r2SCAN gives MgZnO2 (Pmc21) with Ce on 6.25% of the Mg sites (1.3×10²¹ cm⁻³) (ordered alloy, periodic array of neutral dopants, at the undoped r2SCAN lattice, no spin-orbit coupling) (remark: not checked against measurements; dopant states pin the Fermi level, so the carrier count is an estimate) a mean energy of the second-lowest majority-spin Ce f level in the conduction band (above the valence band edge) of 4.86 eV, a bottom of the second-lowest majority-spin Ce f level in the conduction band (above the valence band edge) of 4.30 eV, a top of the second-lowest majority-spin Ce f level in the conduction band (above the valence band edge) of 5.68 eV, a filling of the second-lowest majority-spin Ce f level in the conduction band of 0.0 % and a share on Ce of the second-lowest majority-spin Ce f level in the conduction band of 85 %.